Formula  Symmetry  lab value  Functional  Result
monoclinic ordered Cd₀.₅Zn₀.₅S₂  No. 14  -  HSEsol  electronic permittivity 6.83; lowest optical vibration at Γ 59 cm⁻¹; highest vibration at Γ, with the longitudinal shift 528 cm⁻¹
orthorhombic Cs₂HfWB₂O₉  No. 33  -  DFT-r2SCAN  electronic permittivity 2.69; lowest optical vibration at Γ -10 cm⁻¹; highest vibration at Γ, with the longitudinal shift 1469 cm⁻¹
tetragonal ScTaO₄ (scandium orthotantalate)  No. 113  -  DFT-r2SCAN  electronic permittivity 4.82; lowest optical vibration at Γ 121 cm⁻¹; highest vibration at Γ, with the longitudinal shift 858 cm⁻¹; mean frequency of the polar vibrations 216 cm⁻¹; least principal static permittivity 30.3
NiV2O6  P21/c  -  HSE06, on the structure from r2SCAN+U  electronic permittivity 5.91
orthorhombic CsTaB₂O₆  No. 31  -  DFT-r2SCAN  electronic permittivity 3.21; lowest optical vibration at Γ 14 cm⁻¹; highest vibration at Γ, with the longitudinal shift 1533 cm⁻¹
Ca2Zr7O16  P-1  -  DFT-r2SCAN  electronic permittivity 4.56; lowest optical vibration at Γ 110 cm⁻¹; highest vibration at Γ, with the longitudinal shift 752 cm⁻¹; mean frequency of the polar vibrations 213 cm⁻¹
rhombohedral NiHfO₃  No. 148  -  HSE06, on the structure from r2SCAN+U  electronic permittivity 4.25
orthorhombic CaMgMn₂O₄  No. 31  -  HSE06, on the structure from r2SCAN  electronic permittivity 3.41
Pb4MgSeS4  I4/m  -  DFT-r2SCAN  electronic permittivity 11.40
monoclinic CaDyTiNbO₄N₂  No. 7  -  DFT-r2SCAN  electronic permittivity 7.13; lowest optical vibration at Γ -22 cm⁻¹; highest vibration at Γ, with the longitudinal shift 927 cm⁻¹
MgIn4Se7  C2  -  HSEsol  electronic permittivity 6.24; lowest optical vibration at Γ 42 cm⁻¹; highest vibration at Γ, with the longitudinal shift 301 cm⁻¹
ScAlN2  Pna21  -  DFT-r2SCAN  electronic permittivity 5.36; lowest optical vibration at Γ 164 cm⁻¹; highest vibration at Γ, with the longitudinal shift 843 cm⁻¹; mean frequency of the polar vibrations 448 cm⁻¹
CaRe2O8  P213  -  DFT-r2SCAN  electronic permittivity 2.41; lowest optical vibration at Γ 17 cm⁻¹; highest vibration at Γ, with the longitudinal shift 1037 cm⁻¹
Cs7Lu3Ga4HfO16  P-4  -  r2SCANh  electronic permittivity 2.96; lowest optical vibration at Γ 10 cm⁻¹; highest vibration at Γ, with the longitudinal shift 883 cm⁻¹
monoclinic Li₂Si₂O₅ (LS2)  No. 14  -  DFT-r2SCAN  electronic permittivity 2.49; lowest optical vibration 76 cm⁻¹; highest vibration at Γ, with the longitudinal shift 1187 cm⁻¹; polar coupling factor 1/ε∞ − 1/ε0 0.223
monoclinic NaSbSe₂  No. 15  -  DFT-r2SCAN  electronic permittivity 8.73; lowest optical vibration at Γ 48 cm⁻¹; highest vibration at Γ, with the longitudinal shift 220 cm⁻¹; mean frequency of the polar vibrations 70 cm⁻¹
orthopyroxene zinc metasilicate  -  -  DFT-r2SCAN  electronic permittivity 3.06; lowest optical vibration at Γ 46 cm⁻¹; highest vibration at Γ, with the longitudinal shift 1137 cm⁻¹; mean frequency of the polar vibrations 205 cm⁻¹
Cu2B2TeSe3  P21  -  DFT-HSE06  electronic permittivity 8.02; lowest optical vibration at Γ 66 cm⁻¹; highest vibration at Γ, with the longitudinal shift 644 cm⁻¹
tetragonal BeAlBS₄  No. 82  -  DFT-r2SCAN  electronic permittivity 5.12; lowest optical vibration at Γ 175 cm⁻¹; highest vibration at Γ, with the longitudinal shift 699 cm⁻¹; mean frequency of the polar vibrations 355 cm⁻¹
rhombohedral Pr₃HfAs₂F₇  No. 160  -  DFT-r2SCAN  electronic permittivity 8.12; lowest optical vibration 44 cm⁻¹; highest vibration at Γ, with the longitudinal shift 475 cm⁻¹; largest principal refractive index 3.17; largest principal Born charge of Hf 7.33 e
monoclinic Na₂Si₂O₅ (disodium disilicate)  No. 14  -  DFT-r2SCAN  electronic permittivity 2.26; lowest optical vibration 44 cm⁻¹; highest vibration at Γ, with the longitudinal shift 1173 cm⁻¹; polar coupling factor 1/ε∞ − 1/ε0 0.242
triclinic Ca₇Cr₄O₁₆(PO₄)₂  No. 1  -  r2SCAN+U  electronic permittivity 3.00; lowest optical vibration 42 cm⁻¹; highest vibration at Γ, with the longitudinal shift 1116 cm⁻¹; polar coupling factor 1/ε∞ − 1/ε0 0.223
LiF  Fm-3m  electronic permittivity 1.9 (cubic)  DFT-r2SCAN  electronic permittivity 1.99; lowest optical vibration at Γ 319 cm⁻¹; highest vibration at Γ, with the longitudinal shift 659 cm⁻¹; mean frequency of the polar vibrations 319 cm⁻¹
rhombohedral CsPr₂LuRe₂O₁₂  No. 148  -  r2SCAN0  electronic permittivity 2.93; lowest optical vibration at Γ -14 cm⁻¹; highest vibration at Γ, with the longitudinal shift 964 cm⁻¹